First-principles data

[r²SCAN] hexagonal Al6NiRu (space group P-6m2, No. 187), (11-20) face, 4.2 Å film: DOS within ~0.2 eV of EF = 0.327 states/eV per atom
[PBE] cubic Pd (space group Fm-3m, No. 225), (111) face, 20.5 Å film: DOS within ~0.2 eV of EF = 2.271 states/eV per atom
[PBEsol] tetragonal FeZr2, (101) face, 6.3 Å film: DOS within ~0.2 eV of EF = 1.330 states/eV per atom
[r²SCAN] monoclinic Mo2W (space group C2/m, No. 12): DOS within ~0.2 eV of EF = 0.485 states/eV per atom
[r²SCAN] monoclinic PtHfSe2Te2 (space group Pm, No. 6), 2D sheet, 2 layers: DOS within ~0.2 eV of EF = 0.190 states/eV per atom
[r²SCAN] orthorhombic RuWO4 (space group Cmmm, No. 65), (010) face, 10.2 Å film: DOS within ~0.2 eV of EF = 0.382 states/eV per atom
[PBEsol] monoclinic Ni5Pd (space group C2/m, No. 12), (100) face, 15.1 Å film: DOS within ~0.2 eV of EF = 1.709 states/eV per atom, spin polarisation in the vicinity of the Fermi level = -78.78 %, largest atomic spin magnetic moment = 0.815 Bohr magnetons
[r²SCAN] orthorhombic W6Ta (space group Fmmm, No. 69), (010) face, 6.7 Å film: DOS within ~0.2 eV of EF = 0.826 states/eV per atom